DFT results

- amorphous In-Ga-Zn oxide (In:Ga:Zn = 5:1:6), Zn atom (bonded to 4 O; 3.89 Å from the defect) at interstitial H (charge -1; as H on metal; nearest metals Zn at 1.6 Å, In at 2.0 Å, In at 3.3 Å, In at 3.3 Å and Zn at 3.4 Å): DFT (r2SCAN) (remark: such values missed their lab check; a learned potential made the glass; usually not the lowest form at this charge; the sign means little, as η is near 1) electric quadrupole interaction constant C_Q(⁶⁷Zn) 21.3 MHz, electric-field-gradient (EFG) asymmetry η 0.98
- ZB GaAs, N_{As}–Se_{As} center, charge 0, spin 1/2, about Cs symmetry, nucleus: Ga with 1 N at 2.06 Å and 3 As at 2.50 to 2.52 Å, 3.36 Å from the atom with the most spin, mean of 2 alike: PBEsol on HSE06 geometries (remark: this charge is never the stable one; the cell is far too small for this state) Voronoi spin population of the atom 0.040 electrons